the mean of r2SCAN and BEEF-vdW gives the O/Cr(1 ML)/Mo/Cr(110) system (remark: a layer is far from its own lattice) an O adatom adsorption energy (1/4 ML) of -4.71 eV, an incremental adsorption energy of O from 1/4 to 1/2 ML coverage of -3.84 eV and an energy change ΔE for reversing the order of the top two layers beneath an oxygen adlayer of 0.15 eV/atom. r2SCAN predicts that a Σ19(331) iridium grain boundary containing an interstitial nitrogen impurity at site 1 has a grain boundary segregation energy per defect of -1.33 eV, an interfacial energy of the grain boundary of 0.11 J m⁻², an excess volume per unit area of 0.815 Å and a RA of 0.763 fΩ m². BEEF-vdW (VASP, free layers: 2, k points: 12, layers: 4) gives O-covered Rh(111) under a strain of -2% an O adatom adsorption energy (1/4 ML) of -1.75 eV and a ν⊥(O) at 1/4 ML of 478 cm^-1. HSE06 gives diffusion of arsenic via Si⁰–Si²⁺–O in Si(001)/SiO₂ interface model B (entry 27, d(Si–Si) = 2.36 Å, ∠Si–O–Si = 143°) an Em of 0.3 eV. r2SCAN predicts that Si₀.₅Ge₀.₅ contacted by amorphous Ti₀.₅₀(Si,Ge)0.50 (sample 4) with B in place of Ge at site 3 of plane 5 (neighboring atoms: 1 Ge, 3 Si) has an excess volume introduced by the dopant of -14.7 Å^3, a residual energy following removal of the dopant impurity of 0.0010 eV and an absolute residual volume change after dopant removal of 0.64 Å^3. HSE06 + spin-orbit coupling predicts that P_Si at the a-Ti₀.₅₀Si₀.₅₀/Si contact (sample 10, plane 1, site 2, neighbours: 2 Ti, 2 Si) has a segregation energy with respect to a bulk site of -1.02 eV and an electron injection barrier shift of -0.043 eV. PET-MAD (a learned potential) predicts that Si diffusion via the O–Si⁴⁺–O path around site 30 in a-SiO₂ model A (∠Si–O–Si = 127°, 132°) has a site energy difference (final site minus initial site) of 1.07 eV. r2SCAN (VASP, relaxed, k points: 4, spin orbit: False) gives tin incorporated interstitially in an amorphous Ti₀.₅₀Si₀.₅₀ film contacting Si (site 1 of sample 23, with 4 titanium and 5 silicon neighbors) a segregation energy with respect to a bulk site of -0.24 eV, an electron injection barrier shift of -0.200 eV and an excess volume introduced by the dopant of 17.4 Å^3.